r²SCAN+rVV10 predicts that the reaction O-TaCl4* + GeH4 → O-TaHCl3* + GeH3Cl (ligand swap with a co-reactant; following O-H* + TaCl5 → O-TaCl4* + HCl; the grafted Ta is bonded to one O and one OH of the surface) on α-cristobalite SiO2(101) surface with a single-silanol density of 4.9 nm⁻² (surface cell area 1.63 nm²) has a TS distance between the Ta and H atoms that become bonded of 1.82 angstrom, a TS distance between the Ge and Cl atoms that become bonded of 2.65 angstrom, a transition-state interatomic distance of the H–Ge bond broken in the reaction of 1.96 angstrom, a transition-state interatomic distance of the Ta–Cl bond broken in the reaction of 2.46 angstrom and a lower bound on ν‡ (imaginary mode, absolute value) of 205 cm-1.